Computed values

At the r²SCAN level, tetragonal scandium nickel borocarbide (No. 139) shows a net magnetic moment μ of 0.00 μ_B/atom.